Compound & Symmetry & Case & Functional & Remark & Result \\
\hline
amorphous SiO2 with 4.1 OH per nm² & - & band of the wag of CH2 bonded to two C (one mode per cell) at the reacting site before the step O-H* + O-Si(nPr)Cl2* → (O)2Si(nPr)Cl* + HCl (earlier: Si(nPr)Cl3 binds at O-H and loses Cl as HCl), 1.5 nm² cell & r2SCAN+rVV10 & such values missed their lab check in r2SCAN+rVV10; one small patch, and a learned potential made the glass & ω_harm 1355 cm^-1 \\
amorphous InGaZnO4 with 6.9 OH/nm² & - & band of the bend of OH bonded to Ga and In (mixed with the Ga-O stretch of OH bonded to Ga and In; the lower in wavenumber of 2 such; one mode per cell) at the reacting site after the step O-MoO2Cl* + H2O → O-MoO2(OH)* + HCl (earlier: MoO2Cl2 binds at O-H and loses Cl as HCl), 1.2 nm² surface cell & DFT-PBEsol & such values missed their lab check in r2SCAN+rVV10; one small patch, and a learned potential made the glass; the product may have lower forms & ω_harm 612 cm^-1 \\
Ir(111) with no preadsorbed species & - & band of the Si-H stretch of SiH2 bonded to three Ir (the lower in wavenumber of 2 such; one mode per cell) at the reacting site before the step SiH3* → SiH2* + H* (earlier: SiH4 dissociates at its bond to H), 1.0 nm² surface cell & rev-vdW-DF2 & such values missed their lab check in r2SCAN+rVV10; one H had left the Si atom beforehand, which the equation doesn't show & ω_harm 2083 cm^-1 \\
bare Ru(0001) & - & band of the twist of CH2 bonded to C and three Ru (one mode per cell) at the reacting site before the step ZnEt* → Zn* + Et* (earlier: ZnEt2 dissociates at its bond to Et), 1.0 nm² cell & DFT-PBEsol & such values missed their lab check in r2SCAN+rVV10 & ω_harm 1380 cm^-1 \\
β-Si3N4(0001) with 6.0 NH2 and 6.0 NH per nm² & - & band of the scissor of NH2 bonded to Si (3 modes per cell) at the reacting site before the step N-H* + Si(nPr)(OMe)3 → N-Si(nPr)(OMe)2* + MeOH, 1.5 nm² cell & rev-vdW-DF2 & such values missed their lab check in r2SCAN+rVV10 & harmonic vibrational frequency (intensity-weighted average) 1480 cm^-1 \\
zinc-blende Si0.5Ge0.5 & - & P-on-Si substitution neighboring the F interstitial (P_Si–F_i), an ordered alloy, charge 0, Cs symmetry, local vibrational mode: the 2nd highest of 7, mostly of atoms other than the defect's F and P & DFT (r2SCAN) & - & harmonic vibrational wavenumber 423 cm^-1; harmonic vibrational frequency (64-site supercell, single k-point) 429 cm^-1 \\
H-terminated Si(110) (apart from the reaction site) & - & band of the bend of SiH bonded to three Si (8 modes per cell) at the reacting site after the step GaCl3(g) → GaCl2* + Cl* (at two bonded surface atoms (bare Si and bare Si)), 1.3 nm² surface cell & DFT-PBEsol & the product may have lower forms & harmonic vibrational frequency (intensity-weighted average) 589 cm^-1 \\
molybdenite (MoS2) & P63/mmc & C-on-S substitution neighboring a C-on-S substitution (C_S–C_S), 2H polytype, at the measured lattice, charge -2, D3h symmetry, local vibrational mode: the 4th highest of 4, mostly of atoms other than the defect's C and C, in a phonon gap & DFT (r2SCAN) & its lab check passed, but had no case like this & harmonic vibrational wavenumber 249 cm^-1; harmonic vibrational frequency with carbon-13 substituted for both of the defect's carbon-12 atoms 249 cm^-1 \\
bare GaN(10-10) surface with no adsorbates & - & band of the umbrella of CH3 bonded to Si (3 modes per cell) at the reacting site after the step SiMe3(NMe2) → SiMe3* + NMe2*, 1.0 nm² surface cell & rev-vdW-DF2 & the product may have lower forms & harmonic vibrational frequency (intensity-weighted average) 1227 cm^-1 \\
hydroxyl-terminated monoclinic HfO2(-111) with 2.3 terminal and 2.3 bridged OH per nm² & - & band of the rock of CH3 bonded to Al (mixed with the rock of CH3 bonded to Al and Hf; 2 modes per cell) at the reacting site after the step O-H* + AlMe3 → O-AlMe2* + CH4, 1.3 nm² surface cell & r2SCAN+rVV10 & such values missed their lab check in r2SCAN+rVV10; the product may have lower forms & harmonic vibrational frequency (intensity-weighted average) 684 cm^-1; ν̃_harm with H replaced by ²H 588 cm^-1 \\
Ge(100)-(2×1):H,OH (one of each per dimer, OH at the same end of every dimer in a row) & - & band of the Ge-O stretch of OH bonded to Ge (4 modes per cell) at the reacting site before the step O-H* + SiMe3(NMe2) → O-SiMe3* + HNMe2, 1.3 nm² surface cell & rev-vdW-DF2 & - & harmonic vibrational frequency (intensity-weighted average) 619 cm^-1 \\
hydroxylated α-Al2O3(0001) surface with 15.3 bridging OH groups per nm² & - & band of the Si-O stretch of O bonded to two Al and Si (one mode per cell) at the reacting site after the step O-H* + Si(nPr)Cl3 → O-Si(nPr)Cl2* + HCl, 1.4 nm² surface cell & DFT-PBEsol & such values missed their lab check in r2SCAN+rVV10; the product may have lower forms & ω_harm 942 cm^-1 \\
4H-SiC & - & antisite Si on the C sublattice neighboring a C vacancy (Si_C–V_C), 4H polytype, charge -1, C1 symmetry, local vibrational mode: the highest of 2, mainly a stretch of Si-Si, in a phonon gap & RPBE at r2SCAN's lattice & its lab check passed, but had no case like this & harmonic vibrational wavenumber 648 cm^-1 \\
Mo(110) with no preadsorbed species & - & band of the bend of SiH bonded to three Mo (the higher in wavenumber of 2 such; one mode per cell) at the reacting site after the step SiH3(NiPr2) → SiH3* + NiPr2*, 1.1 nm² surface cell & DFT-PBEsol & such values missed their lab check in r2SCAN+rVV10; the product may have lower forms & ω_harm 630 cm^-1 \\